r²SCAN+rVV10 gives wurtzite AlN with Zn on 8.33% of the cation sites and Ti on 8.33% of the cation sites ((0001) film at -1% biaxial strain, one quasi-random Al40Zn4Ti4N48 cell) an effective number of nearest neighbors of N of 3.9 and a mean N bond length of 1.891 Å.
r²SCAN+rVV10 gives Al₀.₇₅Sc₀.₂₅N:Ga (33.3 cat%), layered hexagonal structure with the layers fixed flat (zero external stress, random alloy modelled by one Al₂₀Ga₁₆Sc₁₂N₄₈ SQS) an effective number of nearest neighbors of N of 4.4 and a mean N bond length of 2.008 Å.
r²SCAN+rVV10 predicts that zinc and tantalum co-doped GaN, rocksalt phase, at 16.7% and 8.33% of the cation sites, respectively (zero external stress, random alloy modelled by one Ga₃₆Zn₈Ta₄N₄₈ SQS) has an effective number of nearest neighbors of N of 5.7 and a mean N bond length of 2.117 Å.
r²SCAN+rVV10 gives rock salt Al0.67Sc0.33N with Ca on 4.17% of the cation sites and O on 4.17% of the anion sites (stress-free, one quasi-random Al30Sc16Ca2N46O2 cell) an effective number of nearest neighbors of N of 5.7, a mean N bond length of 2.104 Å, an effective number of nearest neighbors of O of 4.8 and a mean O bond length of 2.102 Å.
r²SCAN+rVV10 predicts that zinc- and vanadium-codoped wurtzite AlN, with 16.7% and 8.33% of cation sites occupied, respectively (zero external stress, random alloy modelled by one Al₃₆Zn₈V₄N₄₈ SQS) has an effective number of nearest neighbors of N of 3.8 and a mean N bond length of 1.894 Å.
r²SCAN+rVV10 gives wurtzite-type Al₀.₈₃Sc₀.₁₇N with yttrium substituted on 12.5% of the cation sites (zero external stress, random alloy modelled by one Al₃₄Sc₈Y₆N₄₈ SQS) an effective number of nearest neighbors of N of 3.7 and a mean N bond length of 1.946 Å.
r²SCAN+rVV10 predicts that lithium- and tantalum-codoped wurtzite AlN, with 16.7% and 16.7% of cation sites occupied, respectively (zero external stress, random alloy modelled by one Al₃₂Li₈Ta₈N₄₈ SQS) has an effective number of nearest neighbors of N of 3.8 and a mean N bond length of 1.921 Å.
r²SCAN+rVV10 predicts that zinc blende AlN with Zn on 4.17% of the cation sites and V on 2.08% of the cation sites (stress-free, one quasi-random Al45Zn2VN48 cell) has an effective number of nearest neighbors of N of 3.9 and a mean N bond length of 1.891 Å.
r²SCAN+rVV10 gives zinc- and tantalum-codoped wurtzite AlN, with 4.17% and 2.08% of cation sites occupied, respectively (zero external stress, random alloy modelled by one Al₄₅Zn₂TaN₄₈ SQS) an effective number of nearest neighbors of N of 4.0 and a mean N bond length of 1.895 Å.
r²SCAN+rVV10 gives rock salt Al0.75Sc0.25N with Hf on 6.25% of the cation sites and compensating vacancies on 2.08% of the cation sites (stress-free, one quasi-random Al32Sc12Hf3N48 cell) an effective number of nearest neighbors of N of 5.7 and a mean N bond length of 2.089 Å.
r²SCAN+rVV10 predicts that layered hexagonal (held flat) Ga0.75Sc0.25N with La on 8.33% of the cation sites (stress-free, one quasi-random Ga32Sc12La4N48 cell) has an effective number of nearest neighbors of N of 3.8 and a mean N bond length of 2.031 Å.
r²SCAN+rVV10 gives beryllium- and hafnium-codoped wurtzite GaN, with 12.5% and 12.5% of cation sites occupied, respectively (zero external stress, random alloy modelled by one Ga₃₆Be₆Hf₆N₄₈ SQS) an effective number of nearest neighbors of N of 3.9 and a mean N bond length of 1.940 Å.
r²SCAN+rVV10 gives magnesium- and tantalum-codoped wurtzite AlN, with 16.7% and 8.33% of cation sites occupied, respectively ((0001) film, in-plane biaxial strain 0%, a single quasi-random Al₃₆Mg₈Ta₄N₄₈ configuration) an effective number of nearest neighbors of N of 3.9 and a mean N bond length of 1.917 Å.
r²SCAN+rVV10 gives wurtzite Ga0.75Sc0.25N with In on 8.33% of the cation sites (stress-free, one quasi-random Ga32Sc12In4N48 cell) an effective number of nearest neighbors of N of 3.9 and a mean N bond length of 1.992 Å.
r²SCAN+rVV10 predicts that zinc- and tin-codoped wurtzite AlN, with 12.5% and 12.5% of cation sites occupied, respectively (zero external stress, random alloy modelled by one Al₃₆Zn₆Sn₆N₄₈ SQS) has an effective number of nearest neighbors of N of 3.9 and a mean N bond length of 1.921 Å.
r²SCAN+rVV10 gives magnesium and silicon co-doped GaN, rocksalt phase, at 25% and 25% of the cation sites, respectively (zero external stress, random alloy modelled by one Ga₂₄Mg₁₂Si₁₂N₄₈ SQS) an effective number of nearest neighbors of N of 5.2 and a mean N bond length of 2.035 Å.
r²SCAN+rVV10 gives wurtzite GaN with Li on 4.17% of the cation sites and Zr on 8.33% of the cation sites (stress-free, one quasi-random Ga42Zr4Li2N48 cell) an effective number of nearest neighbors of N of 3.9 and a mean N bond length of 1.959 Å.
r²SCAN+rVV10 gives the polar Pca2₁ phase of HfO₂ with 3.12 cat.% Nb and N on 1.56% of anion sites (zero external stress, random alloy modelled by one Hf₃₁NbO₆₃N SQS) an effective number of nearest neighbors of N of 3.4 and a mean N bond length of 2.081 Å.
r²SCAN+rVV10 gives wurtzite AlN with Mg on 8.33% of the cation sites and Hf on 8.33% of the cation sites ((0001) film at 0% biaxial strain, one quasi-random Al40Mg4Hf4N48 cell) an effective number of nearest neighbors of N of 3.9 and a mean N bond length of 1.914 Å.
r²SCAN+rVV10 predicts that calcium- and zirconium-codoped wurtzite AlN, with 8.33% and 8.33% of cation sites occupied, respectively ((0001) film, in-plane biaxial strain +1%, a single quasi-random Al₄₀Ca₄Zr₄N₄₈ configuration) has an effective number of nearest neighbors of N of 3.7 and a mean N bond length of 1.927 Å.
r²SCAN+rVV10 predicts that magnesium and zirconium co-doped GaN, rocksalt phase, at 16.7% and 16.7% of the cation sites, respectively (zero external stress, random alloy modelled by one Ga₃₂Mg₈Zr₈N₄₈ SQS) has an effective number of nearest neighbors of N of 5.8 and a mean N bond length of 2.148 Å.
r²SCAN+rVV10 gives wurtzite AlN with Ca on 8.33% of the cation sites and Hf on 8.33% of the cation sites ((0001) film at +2% biaxial strain, one quasi-random Al40Ca4Hf4N48 cell) an effective number of nearest neighbors of N of 3.7 and a mean N bond length of 1.934 Å.
r²SCAN+rVV10 gives the nonpolar Pbcn phase of HfO₂ with 3.12% cation-site Ta and 1.56% anion-site N substitution (zero external stress, random alloy modelled by one Hf₃₁TaO₆₃N SQS) an effective number of nearest neighbors of N of 2.5 and a mean N bond length of 1.993 Å.
r²SCAN+rVV10 gives wurtzite-type Al₀.₇₅Sc₀.₂₅N with boron substituted on 8.33% of the cation sites ((0001) film, in-plane biaxial strain +2%, a single quasi-random Al₃₂Sc₁₂B₄N₄₈ configuration) an effective number of nearest neighbors of N of 3.2 and a mean N bond length of 1.845 Å.